First-principles data

When Sr$_2$CaWO$_6$ (space group P2$_1$/c) is calculated with r2SCAN meta-GGA, the magnetization M is 0.00 μ_B/atom.
When Na$_4$PdO$_3$ (space group P$\bar{1}$) is calculated with r2SCAN meta-GGA, the magnetization M is 0.00 μ_B/atom.
When Rb3YO3 (space group C2/m) is calculated with r2SCAN+rVV10, the magnetization M is 0.00 μ_B/atom.
When LiMgPtSn (space group F-43m) is calculated with r2SCAN meta-GGA, the magnetization M is 0.00 μ_B/atom.
When Y2Fe2Ga2C (space group C2/m) is calculated with r2SCAN meta-GGA, the magnetization M is 0.00 μ_B/atom.
When K$_2$Cd(SeO$_3$)$_2$ (space group R$\bar{3}$m) is calculated with HSE06 hybrid DFT, the magnetization M is 0.00 μ_B/atom.
We ran r2SCAN+rVV10 on LuHBr (space group R$\bar{3}$m) and found that its magnetization M is 0.00 μ_B/atom.
We ran DFT (PBEsol) on BiF$_3$ (space group Ama2) and found that its magnetization M is 0.00 μ_B/atom.
When Li3CoCr2O6 (space group C2/m) is calculated with r2SCAN+U, the magnetization M is 0.00 μ_B/atom.
We ran r2SCAN meta-GGA on Zr$_2$FeSb$_2$ (space group Pmc2$_1$) and found that its magnetization M is 0.00 μ_B/atom.
We ran r2SCAN meta-GGA on NaVTeO$_6$ (space group P2$_1$) and found that its magnetization M is 0.00 μ_B/atom.
We ran r2SCANh on TiIrZnAl (space group F-43m) and found that its magnetization M is 0.00 μ_B/atom.
We ran r2SCAN+U on KScTi$_2$O$_6$ (space group Pmc2$_1$) and found that its magnetization M is 0.00 μ_B/atom.
We ran r2SCAN meta-GGA on Ni$_6$B$_2$P (space group P$\bar{6}$2m) and found that its magnetization M is 0.00 μ_B/atom.
When MgSn(BO$_3$)$_2$ (space group R$\bar{3}$) is calculated with DFT (PBE), the magnetization M is 0.00 μ_B/atom.
When Si$_3$O$_4$F$_4$ (space group P2$_1$2$_1$2$_1$) is calculated with r2SCAN meta-GGA, the magnetization M is 0.00 μ_B/atom.